DFT results

Task: estimate the hybrid DFT (HSE06) result for Mg on Si's site next to N on C's site in 4H-SiC [P63mc] (4H polytype, charge +1, spin 1, on the hexagonal site of C and the quasi-cubic site of Si, about Cs symmetry, nucleus: C with 4 Si at 1.88 to 1.90 Å, 2.9 Å from the atom with the most spin, mean of 2 alike).
Answer: principal ¹³C hyperfine value (smallest in size) 1.81 MHz, principal ¹³C hyperfine value (middle in size) 2.00 MHz, principal ¹³C hyperfine value (largest in size) 11.1 MHz and core-polarization part of the isotropic ¹³C hyperfine coupling -3.42 MHz

Q: What does hybrid DFT (HSE06) give for Ni on C's site in C [Fd-3m] (charge 0, spin 1, about C3v symmetry, nucleus: C with 4 C at 1.54 to 1.56 Å, 2.94 Å from the atom with the most spin, mean of 3 alike)?
A: The principal ¹³C hyperfine value (smallest in size) is 3.04 MHz, the principal ¹³C hyperfine value (middle in size) is 4.32 MHz, the principal ¹³C hyperfine value (largest in size) is 4.76 MHz and the core-polarization part of the isotropic ¹³C hyperfine coupling is -0.73 MHz.